First-principles data

Hf on Ga's site in zinc-blende GaSb (F-43m) (charge +1) was studied in PBEsol (remark: the host's gap nearly or wholly closes in this functional), where its isotropic on-site force constant of Hf equals 10.9 eV/Å².